Ta3Ir2PtAl2Sb [I-4m2]
functional: hybrid DFT (HSE06)
calculated least direct gap: 0.82 eV
calculated band gap with spin-orbit coupling: 0.81 eV